Calculations on the band of the symmetric Si-C stretch of CH3 bonded to Si (one mode per cell) at the reacting site before the step O-SiMe3* + TiCl4 → O-TiCl3* + SiMe3Cl (earlier: SiMe3(NMe2) binds at O-H and loses NMe2 as HNMe2) on hydroxylated α-Al2O3(0001) slab bearing 15.3 bridging OH per square nanometer of surface (simulation cell of 1.4 nm²) with r2SCAN+rVV10 yield a mean length of the bonds involved in the stretch of 1.882 Å, a Cartesian interatomic force constant along the bond of 13.7 eV/Å² and a contribution of the assigned motion to the band of 61 %.

Calculations on the band of the symmetric N-C stretch of CH3 bonded to N (mixed with the rock of CH3 bonded to N; one mode per cell) at the reacting site after the step SiMe3(NMe2) → SiMe3* + NMe2* on bare (10-10) facet of GaN (simulation cell of 1.0 nm²) with rev-vdW-DF2 (remark: the product may have lower forms) yield a mean length of the bonds involved in the stretch of 1.451 Å.

Calculations on the band of the C-H stretch of CH2 bonded to two C (mixed with the symmetric C-H stretch of CH2 bonded to two C; one mode per cell) at the reacting site after the step O-H* + Ir(MeCp)(chd) → O-Ir(chd)* + MeCpH (chd = 1,3-cyclohexadiene) on low-cristobalite SiO2(101) (single-silanol coverage: 4.9 nm⁻²) (simulation cell of 1.6 nm²) with r2SCAN+rVV10 (remark: the product may have lower forms) yield a mean length of the bonds involved in the stretch of 1.097 Å, a Cartesian interatomic force constant along the bond of 28.7 eV/Å² and a contribution of the assigned motion to the band of 63 %.

Calculations on the band of the antisymmetric N-C stretch of CH3 bonded to N (mixed with the rock of CH3 bonded to N; the lower in wavenumber of 2 such; one mode per cell) at the reacting site after the step SiMe3* → SiMe2* + Me* (earlier: SiMe3(NMe2) dissociates at its bond to NMe2) on bare Ir(111) (1.0 nm² cell) with DFT-PBEsol (remark: the product may have lower forms) yield a mean length of the bonds involved in the stretch of 1.463 Å.

With r2SCAN+rVV10, we obtain for the band of the symmetric Si-O stretch of O bonded to Ga and Si (mixed with the Ga-O stretch of O bonded to Ga and Si; one mode per cell) at the reacting site after the step O-H* + O-SiH2(NHtBu)* → (O)2SiH2* + tBuNH2 (earlier: SiH2(NHtBu)2 binds at O-H and loses NHtBu as tBuNH2) on amorphous InGaZnO4 with 6.9 OH per nm² (1.2 nm² cell) (remark: one small patch, and a learned potential made the glass; the product may have lower forms) a mean length of the bonds involved in the stretch of 1.628 Å, a Cartesian interatomic force constant along the bond of 26.5 eV/Å² and a contribution of the assigned motion to the band of 57 %.

With r2SCAN+rVV10, we obtain for the band of the Al-Mo stretch of Mo bonded to four Al and four Cl (mixed with the motion of the slab's own bonds; Al-Cl stretch of Cl bonded to Al and Mo; one mode per cell) at the reacting site after the step MoCl5 → MoCl4* + Cl* on bare (111)-oriented Al (simulation cell of 1.1 nm²) (remark: the product may have lower forms) a mean length of the bonds involved in the stretch of 2.582 Å, a Cartesian interatomic force constant along the bond of 5.1 eV/Å² and a contribution of the assigned motion to the band of 43 %.

Calculations on the band of the Mo-O stretch of O bonded to Mo (one mode per cell) at the reacting site after the step O-H* + MoO2Cl2 → O-MoO2Cl* + HCl on hydroxylated m-ZrO2(001) surface at a bridging OH coverage of 7.5 nm⁻² (simulation cell of 1.1 nm²) with r2SCAN+rVV10 (remark: the product may have lower forms) yield a mean length of the bonds involved in the stretch of 1.689 Å and a Cartesian interatomic force constant along the bond of 47.1 eV/Å².

Calculations on the band of the antisymmetric C-H stretch of CH3 bonded to O (2 modes per cell) at the reacting site before the step OMe* → O* + CH3* (earlier: OMe is adsorbed alone) on bare Mo(110) (1.1 nm² cell) with DFT-PBEsol yield a mean length of the bonds involved in the stretch of 1.103 Å.